Computed values

Compound; Space group; System; Functional; Remark; Result
Rh3Mg2In; P4/mmm; -; SevenNet-0 (machine-learned potential); without LO-TO splitting; highest-frequency Γ mode without LO–TO splitting 306 cm⁻¹
CoAg2AuIn2; P3m1; using the CoAg2CuIn2 cell parameters; MS-PBEl; -; magnetization M 0.30 μ_B/atom
C6H8O4; P-1; -; rVV10; -; ΔEf -0.52 eV atom⁻¹
In5Ga3As8; Pmm2; -; r2SCAN meta-GGA; -; ΔEf -0.40 eV atom⁻¹